DFT results

Compound	Symmetry	System	Theory	Remark	Result
VFeBr6	R3	sheet, 2 layers	rev-vdW-DF2	not the ground state	DOS near EF (about ±0.2 eV) 1.468 states/eV per atom; spin polarization P close to the Fermi level 8.70 %; largest atomic spin magnetic moment 3.557 Bohr magnetons
CuAu-type NaBi	-	-	SCAN	-	DOS near EF (about ±0.2 eV) 0.367 states/eV per atom; mean carrier speed at the Fermi energy 10.77 10⁵ m/s